Computed values

The reaction O-H* + HfCp(OMe)3 → O-Hf(C5H5)(OMe)2* + MeOH (HfCp(OMe)3 = (cyclopentadienyl)trimethoxohafnium) at a full inhibitor layer of aniline (bound by aniline + OH* → C6H6N* + H2O; 4.2 per nm²) on amorphous HfO2 with 6.7 OH per nm² (1.19 nm² cell) was studied in r2SCAN+rVV10 (remark: a surface atom is drawn up, over an unknown barrier; an unconfirmed saddle; one patch of a glass that a learned potential made), where its smaller reactive H-O separation at the transition state equals 1.16 Å, its longer forming-or-breaking H-O distance at the TS equals 1.27 Å, its smaller reactive Hf-O separation at the transition state equals 2.10 Å and its longer forming-or-breaking Hf-O distance at the TS equals 2.43 Å.